{"compound": "gas-phase reaction Zn(OMe)2 + HF → ZnF(OMe) + MeOH", "method": "CCSD(T)//PBE0-D3(BJ)", "remark": "not checked against measurements", "reaction enthalpy at 298 K [kJ/mol]": -29.0}
{"compound": "amorphous oxide of Ga and Zn in the atomic ratio 1:1", "system": "O atom (bonded to 3 Ga; 2.60 Å from the defect) at an O vacancy holding one H (charge +1; as H on metal; the missing O was bonded to 3 Ga; nearest metals Ga at 1.7 Å, Ga at 2.0 Å, Ga at 2.7 Å, Zn at 3.2 Å and Zn at 3.2 Å)", "method": "r²SCAN", "remark": "such values missed their lab check; a learned potential made the glass", "quadrupole coupling C_Q of ¹⁷O [MHz]": 4.75, "field-gradient asymmetry η": 0.58}
{"compound": "the aqueous cleavage of the Si-H bond of Si(OSiH3)3-H (a cluster model of silicon's native oxide) by HF2⁻ with NH4⁺", "system": "3 further explicit waters, etchant at 1 mol/L, its parts already together, associative path", "method": "LC-ωPBE-D3(BJ)/SMD//B3LYP-D4", "remark": "this method missed its lab check; the change with temperature is unreliable", "log10 of the Eyring rate per bond in s⁻¹ (80 °C, 1 mol/L of preassociated etchant)": -0.7}
{"compound": "Si0.75Ge0.25 (001) 2x1, clean, fully strained to Si, in-plane strain −1.0%", "system": "reaction Si2H6(g) → Si2H5* + H* (dissociative adsorption) at the two atoms of one dimer (bare Si and bare Si), 2.36 nm² supercell", "method": "HSE06-D3(BJ)//r2SCAN+rVV10", "remark": "r2SCAN+rVV10 missed its lab check on barriers; one random arrangement of the alloy", "activation barrier (from the adsorbed state) [eV]": 0.24, "transition-state energy (relative to the separated reactants) [eV]": -0.57, "reverse barrier [eV]": 2.06, "overall barrier (largest rise from any state to a later one) [eV]": 0.24}